DFT results

Task: estimate the PET-OMat-S (machine-learned potential) result for Cs2UI6 in Fm-3m.
Answer: K0 7 GPa

Task: estimate the PBEsol result for Al3 Mg3 Pd1 Sn2 in P-62m, no. 189.
Answer: K0 67 GPa